Computed values

We ran r²SCAN+rVV10 on the reaction (O)2HfCl2* + H2O → (O)2HfCl(OH)* + HCl (co-reactant's ligand exchange; following O-H* + HfCl4 → O-HfCl3* + HCl and then O-H* + O-HfCl3* → (O)2HfCl2* + HCl; the grafted Hf is bonded to two O and one OH of the surface) on amorphous SiO2 with 4.1 OH groups per square nanometer (surface cell area 1.45 nm²) (remark: one patch of a glass that a learned potential made) and found that its zero-point vibrational energy (ZPVE) correction to the adsorption energy of the reactant before it reacts is 0.10 eV and its change in zero-point energy from the separated reactants to the separated products is -0.07 eV. We ran r²SCAN+rVV10 on the reaction SbCl3(g) → SbCl2* + Cl* (dissociative adsorption; the two halves go to the two atoms of one dimer) at whichever two nearby dimer atoms give the lowest path (bare Si and bare Si) on clean Si(001)-2×1 (2.36 nm² cell) and found that its zero-point vibrational energy (ZPVE) correction to the adsorption energy of the reactant before it reacts is 0.01 eV and its ΔZPE of reaction (separated reactants → product) is 0.05 eV. We ran r²SCAN+rVV10 on the reaction OH* + CF3COOH → O2CCF3* + H2O (surface group's replacement) on hydroxylated monoclinic-phase HfO2 (-111), OH site density 2.3 per nm² terminal plus 2.3 per nm² bridging (surface cell area 1.31 nm²) (remark: a more strongly bound state lies off this path) and found that its zero-point vibrational energy (ZPVE) correction to the adsorption energy of the reactant before it reacts is 0.04 eV. We ran r²SCAN+rVV10 on the reaction Al(CH3)3(g) → Al(CH3)2* + CH3* (dissociative adsorption; Al(CH3)2 goes to the C atom and CH3 to the Si atom) at two bonded surface atoms (bare Si and bare C) on otherwise H-covered 4H-SiC(11-20) (1.07 nm² cell) and found that its zero-point vibrational energy (ZPVE) correction to the adsorption energy of the reactant before it reacts is 0.01 eV and its ΔZPE of reaction (separated reactants → product) is 0.07 eV.